Calculated properties

We ran r2SCAN meta-GGA on the neutral K_i defect in KHg2AlS4 [I222] (32-atom simulation cell, with respect to the elemental phases) and found that its E_f is -0.4 eV. We ran optB88-vdW on the neutral Pt_Rh defect in CdPtRh2O6 [Cmmm] (30-atom simulation cell, with respect to the elemental phases) (remark: doubtful: it includes the strain energy of another functional's geometry) and found that its E_f is 0.6 eV. We ran BEEF-vdW on the neutral Ni_In defect (11-fold site) in Sc3Ni2In4 [P-6] (27-atom simulation cell, with respect to the elemental phases) (remark: doubtful: it includes the strain energy of another functional's geometry) and found that its E_f is -0.3 eV. When the neutral Cu_Pd defect in PdCuAl2 [P4/mmm] (32-atom simulation cell, with respect to the elemental phases) is calculated with rMS-RPBEl (remark: doubtful: it includes the strain energy of another functional's geometry), the E_f is 1.5 eV. When the neutral V_Sc defect in ordered Sc0.4Al0.6N [Imm2] (50-atom simulation cell, with respect to the elemental phases) is calculated with r²SCAN+D3(BJ)-ATM, the E_f is 9.4 eV. We ran r2SCAN meta-GGA on the neutral V_In defect (site 2 of 2) in In2Al2P3As [P3m1] (32-atom simulation cell, with respect to the elemental phases) (remark: doubtful) and found that its E_f is 4.3 eV. When the neutral Ga_Zr defect in Zr3RhGa5 [P31m] (27-atom simulation cell, with respect to the elemental phases) is calculated with r2SCAN meta-GGA, the E_f is 2.2 eV. We ran MACE-MPA-0 (machine-learned potential) on the neutral C_i defect in MgNi [P6_3/mmc] (supercell of 36 atoms, under nickel-rich conditions) and found that its E_f is 1.0 eV. When the neutral C_i defect in MnFe6CoB4 [Cmm2] (36-atom simulation cell, with respect to the elemental phases) is calculated with r2SCAN meta-GGA, the E_f is 3.0 eV. When the neutral V_Cd defect (next to 2 S and 4 Se) in ordered CdS0.5Se0.5 [P-1] (36-atom simulation cell, with respect to the elemental phases) is calculated with r2SCAN meta-GGA, the E_f is 2.7 eV. We ran rev-vdW-DF2 on a neutral Mo-on-W antisite (next to 6 Se) in W3MoSSe7 [Cm] (24-atom cell, from the pure elements) and found that its E_f is -0.4 eV. When a neutral Ta vacancy (site 2 of 2) in Ta3Nb5 [P4/mmm] (32-atom cell, Nb-rich) is calculated with r²SCAN+SOC (remark: doubtful: it includes the strain energy of another functional's geometry), the E_f is 3.0 eV.